DD-r2SCAN predicts that an interstitial Ru atom in baddeleyite-type HfO2 (spin-polarized, total moment 1 μB at charge state +3 and 2 μB at charge state +2) (remark: a lower electronic state was found; the spin is unsure; the host also self-traps holes; such values missed their lab check) has a vertical optical emission energy, defect to valence band, charge +2 before capture of 0.80 eV and an E_abs for hole photoemission to the valence band from q = +3 (vertical) of 4.39 eV.